## Ag₄In in Pnma, No. 62
DFT-r2SCAN results
mean energy of a set of vacancies: 0.41 eV